Simulation summary

When a random atom in a-InGaZnO4 (low density, 5.24 g/cc) (no defects introduced) is calculated with LAK ΔSCF on r2SCAN geometries (remark: not checked against measurements; a learned potential made the glass), the O 1s core-level shift (CLS) from the mean O 1s binding energy of the defect-free film, averaged over the 4 sites with 1 Ga and 2 Zn nearest neighbours is -0.06 eV, the O 1s core-level shift (CLS) from the mean O 1s binding energy of the defect-free film, averaged over the 3 sites with 2 In and 1 Ga nearest neighbours is -0.04 eV, the O 1s core-level shift (CLS) from the mean O 1s binding energy of the defect-free film, averaged over the 7 sites with 2 In and 2 Zn nearest neighbours is -0.24 eV, the O 1s core-level shift (CLS) from the mean O 1s binding energy of the defect-free film, averaged over the 6 sites with 1 In and 2 Ga nearest neighbours is 0.31 eV, the average O 1s chemical shift for oxygen bonded to 1 In, 1 Ga and 1 Zn (13 sites, relative to the mean oxygen binding energy in the defect-free film) is -0.14 eV and the average O 1s chemical shift for oxygen bonded to 1 In, 1 Ga and 2 Zn (3 sites, relative to the mean oxygen binding energy in the defect-free film) is 0.19 eV.